B3LYP-D4/C-PCM predicts that the second saddle point along the path for aqueous-phase Si–N cleavage by HF2⁻ in a Si(NHSiH3)(OH)2–NHSiH3 cluster representing silicon nitride (3 further explicit waters, etchant at 1 mol/L, associative path; at this point: 2 H transfers) has a length of the Si–N bond to the leaving group of 1.736 Å and an imaginary frequency magnitude of 734 cm^-1.
r2SCAN on r2SCAN+rVV10 geometries gives the reaction Ge-Se + HBr → Ge-Br + H-Se of one molecule with one Ge-Se bond in GeSe2 (amorphous) (at one 2.39 Å bond picked for a low transition state, with the attacked Ge bonded to 4 Se, and the leaving Se to 2 Ge at an angle of 103° to the bond) (remark: not checked against measurements; a learned potential made the glass; counted from a lower form of the glass) an energy of the molecular precursor state relative to the gas-phase molecule plus the empty glass of -0.02 eV.
r2SCAN with semicore states predicts that a Zn atom (bonded to 4 O at 1.95 to 2.09 Å) in amorphous In-Zn mixed oxide with a molar In-to-Zn ratio of 1:3 (defect-free, quenched sample 6) (remark: such values missed their lab check; a learned potential made the glass) has a ⁶⁷Zn quadrupole coupling C_Q (eQV_zz/h) of 50.9 MHz.
ωB97M-V/SMD//B3LYP-D4 predicts that the cleavage of the Si–N bond of the silicon nitride cluster model Si(NH2)3-NH2 by HF in aqueous solution (6 further explicit waters, etchant at 1 mol/L, associative path) (remark: this method missed its lab check; the change with temperature is unreliable; ωB97M-V's Si-N barriers are far below those from measured etch rates) has a ΔG‡ at 80 °C (maximum rise in G from the reactants or any prior minimum) of 26.1 kJ/mol and a log10 of the Eyring rate constant per bond (s⁻¹) at 80 °C and 1 M etchant of 9.0.
HSE06 gives oxygen vacancy (V_O) close to the interface between amorphous ZrO2 and amorphous Al2O3 (5.2 Å into the amorphous Al2O3 from interface 1, at a site bonded to 3 Al) (remark: one site in one model; a metastable level; this method missed its lab check; includes rebonding) a charge transition level above the a-ZrO2 VBM for +1 → 0, at the fixed geometry of the initial charge state of 4.15 eV, an E(q = 0, geometry of q = +1) − E(q = 0, relaxed geometry) of 1.78 eV, a charge transition level above the a-ZrO2 VBM for 0 → +1, at the fixed geometry of the initial charge state of 0.54 eV, an E(q = +1, geometry of q = 0) − E(q = +1, relaxed geometry) of 1.83 eV and a mass-weighted displacement ΔQ between charge states +1 and 0 of 12.0 amu^½ Å.
PBE0-D3(BJ)//ωB97X-D3(BJ) gives the reactant complex of the gas-phase ligand exchange RhCl3 + Si(CH3)3(N(CH3)2) → Rh(N(CH3)2)Cl2 + SiCl(CH3)3 (singlet) (remark: not checked against measurements; a ground state's spin is unsure) a ΔH(298 K) relative to separated reactants of -177.1 kJ/mol.
r2SCAN molecular dynamics gives the recoil ejection of TiO4 from the surface of initially clean TiN(100) with 8.4 O atoms added per nm² (kick along the outward normal to the group TiO4 as a whole with ligands that it shared with its neighbours, which has 1 Ti-N and 4 O-Ti bonds to the surface and whose Ti lies 0.25 Å below the highest atom, 0.71 nm² cell at 0 K, one trajectory after a recoil of 29.64 eV) a potential energy gained by the system at time 7.59 fs of 5.39 eV, a potential energy gained by the system at time 16.56 fs of 10.79 eV, a potential energy gained by the system at time 26.88 fs of 13.53 eV, a potential energy gained by the system at time 39.61 fs of 17.87 eV, a potential energy gained by the system at time 58.99 fs of 22.26 eV and a potential energy gained by the system at time 81.07 fs of 23.61 eV.
r2SCAN predicts that an O atom (neighbours Ga at 1.84 Å (which has 5 O), Ga at 2.01 Å (6 O), In at 2.14 Å (5 O), In at 2.33 Å (5 O); 2.84 Å from the defect) at an O vacancy holding one H (charge +1; as H on metal; the missing O was bonded to 4 In; nearest metals In at 2.2 Å, In at 2.4 Å, In at 2.6 Å, In at 2.7 Å and Ga at 2.9 Å) in amorphous In-Ga mixed oxide with a molar In-to-Ga ratio of 3:1 (remark: such values missed their lab check; a learned potential made the glass) has a ¹⁷O NMR quadrupolar coupling parameter C_Q of 2.68 MHz and an asymmetry parameter η of the electric field gradient tensor of 0.33.
PBEsol on HSE06 geometries gives a N-on-O substitution neighboring a La-on-Zr substitution in monoclinic zirconium dioxide [P21/c] (charge -1, spin 1/2, on the O site with 4 Zr at a mean 2.21 Å, about C1 symmetry, nucleus: O with 2 Zr at 1.98 to 2.07 Å and 1 La at 2.24 Å, 4.49 Å from the atom with the most spin) (remark: this charge is never the stable one) an isotropic ¹⁷O hyperfine constant A_iso of -8.14 MHz, a ¹⁷O anisotropic hfi parameter (A∥ − a)/2 of -5.19 MHz, a ¹⁷O C_Q of 0.99 MHz and a Voronoi spin population of the atom of 0.032 electrons.
r2SCAN+rVV10 gives the reaction S-S + CH3OH → S-OCH3 + H-S of one molecule with one S-S bond in GeS2 (amorphous) (at one 2.06 Å bond picked for a low transition state, with the attacked S bonded to 1 S and 1 Ge, and the leaving S to 1 S and 1 Ge at an angle of 100° to the bond) (remark: this method missed its lab check on reaction energies; a learned potential made the glass; other bonds change too) a Δ_rE relative to the infinitely separated molecule and glass, negative if exoergic of 1.12 eV.
r2SCAN+rVV10 predicts that O-deficient, Ho-doped monoclinic Hf0.5Zr0.5O2 (P21/c), 12.5% of cation sites holding Ho and 3.12% of O sites empty for charge neutrality (stress-free, one quasi-random Hf14Zr14Ho4O62 cell) has a Bader charge of Ho (average) of 2.20 e, a Bader charge of Hf (average) of 2.71 e, a Bader charge of Zr (average) of 2.68 e and a Bader charge of O (average) of -1.36 e.
PBEsol on r2SCAN geometries predicts that Ag migration by the interstitial mechanism in W [Pm-3n] (remark: the same calculation in r2SCAN missed its lab check) has a highest saddle-point energy relative to the substitutional solute of 7.75 eV.
RPBE//r2SCAN+rVV10 predicts that the reaction SiH2I2(g) → SiH2I* + I* (dissociative adsorption; SiH2I goes to the Ge rest atom and I to the Ge adatom) at an adatom and the nearest rest atom (bare Ge and bare Ge) on clean Ge(111)-2×2 with adatoms (1.66 nm² cell) (remark: r2SCAN+rVV10 missed its lab check on barriers) has an energy barrier measured from the adsorbed state of 0.15 eV, a transition-state energy relative to the separated reactants of 0.35 eV, a reverse reaction barrier of 1.05 eV and an overall activation energy, largest rise from any state to a later one of 0.35 eV.
HSE06 ΔSCF on r2SCAN+rVV10 geometries predicts that a surface Hf atom (bonded to 6 O, and to O of the adsorbate; 3.3 Å below the adsorbate-free surface's top heavy atom) beside intact adsorbed Co(CO)3(NO) on amorphous HfO2 surface with OH at an areal density of 6.7 nm⁻² (coverage 0.84 per nm²) (remark: its lab check passed, but had no case like this; one small patch, and a learned potential made the glass; less sure, as electrons probably drifted into a level that the hole pulls down; less sure for a transition metal in a compound) has a Hf 4f7/2 BE shift from the substrate signal of 0.33 eV.
r2SCAN predicts that an O atom (bonded to 2 In and 2 Ga; 3.01 Å from the defect) at an O vacancy holding two H (charge +2; as one H on metal and a hydroxyl; the missing O was bonded to 2 In and 1 Ga; nearest metals Ga at 1.7 Å, In at 2.3 Å, In at 2.9 Å, In at 3.3 Å and Zn at 3.4 Å) in a-InGaZnO (In:Ga:Zn = 3:1:1) (remark: not checked against measurements; a learned potential made the glass; includes a lasting rearrangement of the glass; without the cell's charged background, about 0.2 eV higher per unit of positive charge; with the core hole its sign may differ) has an O 1s XPS binding energy shift (initial-state approximation) referenced to the mean of all O sites in the defect-free film of 0.76 eV and an initial-state ΔBE(O 1s) vs. the same atom without the defect of 0.16 eV.
TASK predicts that interstitial oxygen close to the interface of m-HfO2(001) with amorphous SiO2 (2.2 Å into the monoclinic HfO2 from interface 1, bonded to 2 Hf + 1 O at charge +2, bonded to 2 Hf + 1 Si at charge -2) (remark: one site in one model; shallow levels aren't counted; the defect moves or rebonds away from this site; its depth differs with its charge) has a stable charge state with the Fermi level at the VBM of monoclinic HfO2 of 2 e and a stable charge with the Fermi level at the CBM of monoclinic HfO2 of -2 e.